Simulation summary

crystal	space group	system	theory	remark	result
lanthanum cadmium oxide (La₃CdO₄)	Pm-3m	phosphorus substitutional on oxygen (next to 6 La), 12.5% P substitution	HSE06	-	density of states N(E) averaged over approximately EF ± 0.4 eV 0.286 states/eV per atom
Ca-Pd-Cu compound Ca₃PdCu	P2₁/m	(010) surface, 6.3 Å slab	HSE12s+SOC	-	workfunction 2.7 eV
scandium bismuth selenide (Sc₅Bi₄Se)	I4/mmm	-	r²SCAN	-	calculated band-gap energy 0.0 eV
Y₄AsP₂Se	P2/m	sulfur substitutional on selenium, on 1 of 4 sublattice sites	rev-vdW-DF2	-	density of states N(E) averaged over approximately EF ± 0.4 eV 0.228 states/eV per atom
Ta3W3C2N4	P3m1	V substituting for W (site 2 of 3), 8.33% V	PBEsol	-	density of states N(E) averaged over approximately EF ± 0.4 eV 0.160 states/eV per atom
Sr-Y-Pb compound SrYPb₆	Fm-3m	neutral strontium on the yttrium site, 32-atom host supercell, chemical potentials taken from the elemental phases	r²SCAN	-	formation energy E_f -0.4 eV
Ti-Zn-Al compound Ti₅ZnAl₂	C2/m	tin substitutional on aluminum, on 1 of 8 sublattice sites	r2SCAN+rVV10+SOC	-	density of states N(E) averaged over approximately EF ± 0.4 eV 0.945 states/eV per atom
titanium ruthenium cobalt germanide (TiRuCoGe)	F-43m	-	HSE06	doubtful: it includes the strain energy of another functional's geometry	formation energy -0.7 eV atom⁻¹
Rb₂CdF₂Cl₂	I4/mmm	(100) surface, 6.9 Å slab	HSE06	-	average distance from each atom to its closest neighbor 2.552 Å; distance between the top and bottom atomic planes of the slab 5.071 Å; smallest interatomic separation 2.211 Å
In2Al3P4Sb	Cm	(010) surface, 4.1 Å film	HSE06	-	average distance from each atom to its closest neighbor 2.368 Å; distance between the top and bottom atomic planes of the slab 3.777 Å; smallest interatomic separation 2.284 Å
TiIrAl5	P4/mmm	Ru substituting for Ir, 1 in 4	PBEsol	-	substitution energy E_sub 0.6 eV
vanadium carbide (V₃C₂)	Cmcm	-	vdW-DF3-opt1	-	density of states N(E) averaged over approximately EF ± 0.4 eV 0.509 states/eV per atom